First-principles data

Within HSEsol, Ba2TiSnO6 (space group P4mm) is found to have a calculated Eg^dir of 4.266 eV. gamma-TiCu (space group P4/nmm) (under 8 GPa) was studied in PBE, where its ab-plane ρ × λ equals 9.428 10⁻¹⁶ Ω m² and its bulk resistivity × MFP, c direction equals 13.70 10⁻¹⁶ Ω m². Within PBEsol, neodymium hexaboride (space group Pm-3m) is found to have a DOS within ~0.2 eV of EF of 2.003 states/eV per atom, a spin polarization near the Fermi level of 96.31 %, a Hill shear modulus of 114.1 GPa, an E_VRH of 279.3 GPa, an elastic constant C11 of 477.1 GPa and an elastic constant C12 of 14.15 GPa. In experiments on it, the C11 is 469 GPa (single crystal, 200 K, ultrasonic) and the C12 is 73 GPa (single crystal, 200 K, ultrasonic). Within PET-OMat-S (machine-learned potential), PtPdMn4 (space group R-3m) (remark: not the ground state) is found to have a formation enthalpy of 0.22 eV/atom. AgCuNiSn (space group F-43m) (biaxial ε∥ = +1%, (001) plane) was studied in PBE (remark: doubtful), where its average in-plane normal stress (+ tensile, − compressive) equals 0.511 GPa. Within WC, CuGaS2 (space group P3m1) (remark: doubtful: it includes the strain energy of another functional's geometry) is found to have a formation enthalpy of -0.51 eV/atom. Within r2SCAN, AuNaTe4 (space group P2/c) is found to have a formation enthalpy of -0.33 eV/atom. NaLiS2 (space group P63/mmc) was studied in SevenNet-l3i5 (machine-learned potential), where its atomic volume equals 19.5 Å³/atom.